According to DFT (PBEsol), MgLaCuGa$_{2}$ (space group I$\bar{4}$m2) has a volume of 19.9 Å³ per atom.
According to DFT (r2SCAN), TiNbCN (space group P21/m) has a lattice constant a of 5.350 Å, a lattice constant b of 3.083 Å, a lattice constant c of 5.363 Å, a density of 6.638 g/cm³, a mean distance to the nearest neighbour of 2.157 Å and a β of the conventional cell of 109.3 °.